[PBE0-D3(BJ)//ωB97X-D3(BJ)] the gas-phase ion-pair formation e⁻ + SiH(OH)2 → SiH(OH)⁺ + OH⁻ + e⁻ (remark: not checked against measurements): thermochemical threshold at 0 K = 11.00 eV
[CCSD(T)//ωB97X-D3(BJ)] gas-phase EI fragmentation WF5Cl + e⁻ → [WF5]⁺ + Cl + 2e⁻ (remark: not checked against measurements; some of this molecule's thresholds have a large triples correction): thermochemical threshold at 0 K = 12.32 eV
[ωB97M-V//ωB97X-D3(BJ)] gas-phase dissociative ionization e⁻ + MoCl5(NHMe2) → MoCl4(NHMe2)⁺ + Cl + 2 e⁻ (remark: not checked against measurements): thermochemical threshold at 0 K = 9.96 eV
[r2SCAN-D4//ωB97X-D3(BJ)] gas-phase ion-pair formation e⁻ + Rh(EtCp)(CO) → Rh(CO)⁺ + EtCp⁻ + e⁻ (remark: not checked against measurements; a ground state's spin is unsure): thermochemical threshold at 0 K = 9.43 eV
[B2GP-PLYP-D3(BJ)//ωB97X-D3(BJ)] SnFCl + Cl⁻ channel of DEA to gaseous SnFCl2 (remark: not checked against measurements): thermochemical threshold at 0 K = -1.89 eV
[PBE0-D3(BJ)//ωB97X-D3(BJ)] gas-phase dissociative electron attachment e⁻ + SnCl(OMe) → SnCl + OCH3⁻ (remark: not checked against measurements): thermochemical threshold at 0 K = 1.89 eV
[PBE0-D3(BJ)//ωB97X-D3(BJ)] dissociative attachment of a free electron to SiClBrI (gas phase, products SiClBr⁻ and I) (remark: not checked against measurements): thermochemical threshold at 0 K = 0.21 eV
[PBE0-D3(BJ)//ωB97X-D3(BJ)] the gas-phase dissociative ionization e⁻ + RhCp(CO)(PMe3) → RhCp(PMe3) + CO⁺ + 2 e⁻ (remark: not checked against measurements; a ground state's spin is unsure): thermochemical threshold at 0 K = 16.62 eV
[ωB97M-V//ωB97X-D3(BJ)] dissociative attachment of a free electron to AlH2 (gas phase, products AlH⁻ and H) (remark: not checked against measurements): thermochemical threshold at 0 K = 1.87 eV
[PBE0-D3(BJ)//ωB97X-D3(BJ)] the gas-phase dissociative ionization e⁻ + GeCl3(NSi2H6) → GeCl2(NSi2H6)⁺ + Cl + 2 e⁻ (remark: not checked against measurements): thermochemical threshold at 0 K = 11.40 eV
[CCSD(T)//ωB97X-D3(BJ)] the gas-phase dissociative electron attachment e⁻ + SiFI2 → SiFI⁻ + I (remark: not checked against measurements): thermochemical threshold at 0 K = 0.16 eV
[ωB97M-V//ωB97X-D3(BJ)] dissociative electron ionisation of an isolated PHBr molecule giving neutral PH, Br⁺ and 2 outgoing electrons (remark: not checked against measurements): thermochemical threshold at 0 K = 14.44 eV
[ωB97M-V//ωB97X-D3(BJ)] gas-phase EI fragmentation MoF4Cl + e⁻ → [MoF3Cl]⁺ + F + 2e⁻ (remark: not checked against measurements): thermochemical threshold at 0 K = 13.20 eV
[B2GP-PLYP-D3(BJ)//ωB97X-D3(BJ)] gas-phase dissociative ionization e⁻ + Rh(EtCp)(C2H4) → Rh(EtCp)⁺ + C2H4 + 2 e⁻ (remark: not checked against measurements): thermochemical threshold at 0 K = 8.40 eV
[B2GP-PLYP-D3(BJ)//ωB97X-D3(BJ)] gas-phase dissociative ionization e⁻ + Hf(NMe2)3 → Hf(NMe2)2⁺ + NMe2 + 2 e⁻ (remark: not checked against measurements): thermochemical threshold at 0 K = 9.51 eV
[ωB97M-V//ωB97X-D3(BJ)] the gas-phase dissociative ionization e⁻ + CdF2 → CdF⁺ + F + 2 e⁻ (remark: not checked against measurements): thermochemical threshold at 0 K = 13.38 eV
[PBE0-D3(BJ)//ωB97X-D3(BJ)] the gas-phase dissociative electron attachment e⁻ + IrH(CO) → IrH⁻ + CO (remark: not checked against measurements): thermochemical threshold at 0 K = 1.36 eV
[B2GP-PLYP-D3(BJ)//ωB97X-D3(BJ)] the gas-phase dissociative ionization e⁻ + AsCl2(OEt) → AsCl2⁺ + OEt + 2 e⁻ (remark: not checked against measurements; a structure keeps a stray imaginary mode): thermochemical threshold at 0 K = 11.83 eV
[r2SCAN-D4//ωB97X-D3(BJ)] dissociative (e,2e) ionization of gas-phase In(NCO) to NCO⁺ and neutral In (remark: not checked against measurements): thermochemical threshold at 0 K = 15.84 eV
[B2GP-PLYP-D3(BJ)//ωB97X-D3(BJ)] gas-phase ion-pair formation e⁻ + SiMe(NHMe) → SiMe⁻ + NHMe⁺ (rearranged) + e⁻ (remark: not checked against measurements): thermochemical threshold at 0 K = 9.49 eV
[r2SCAN-D4//ωB97X-D3(BJ)] gas-phase dissociative ionization e⁻ + Si(tBu)F2 → SiF2⁺ + tBu + 2 e⁻ (remark: not checked against measurements): thermochemical threshold at 0 K = 11.91 eV
[CCSD(T)//ωB97X-D3(BJ)] dipolar dissociation (DD) channel e⁻ + CrBr2 → Br⁻ + [CrBr]⁺ + e⁻ (gas phase) (remark: not checked against measurements): thermochemical threshold at 0 K = 8.20 eV
[ωB97M-V//ωB97X-D3(BJ)] the gas-phase dissociative ionization e⁻ + CpH → C5H5⁺ (SMILES [C]1=CCC=C1) + H + 2 e⁻, parent molecule: cyclopentadiene: thermochemical threshold at 0 K = 12.95 eV
[B2GP-PLYP-D3(BJ)//ωB97X-D3(BJ)] the gas-phase dissociative electron attachment e⁻ + PhCHO → Ph + HCO⁻, parent molecule: benzaldehyde (remark: not checked against measurements): thermochemical threshold at 0 K = 4.00 eV